DFT results

glassy AlF3, reaction Al* + 3 F* + HCOOH(g) → Al vacancy + AlF2(HCOO)(g) + HF(g) at a top Al atom (originally bonded to 5 F), 1.39 nm² cell / ωB97M-V//r2SCAN+rVV10 (remark: r2SCAN+rVV10 missed its lab check on which materials etch; one site of one small amorphous model) / overall reaction energy, normalised to the number of atoms removed: 3.86 eV